Formula; Space group; System; Method; Result
MnIr6Al5; Cmmm; (001) surface, ending in half a plane of MnAl2 over 3 Ir; r2SCAN meta-GGA; sphere-integrated magnetisation of the outermost manganese atoms 4.14 Bohr magnetons
TiFe6Ge6; P6/mmm; (0001) surface, ending in half a plane of Ge over Ge; r2SCAN meta-GGA; sphere-integrated magnetisation of the outermost iron atoms 2.68 Bohr magnetons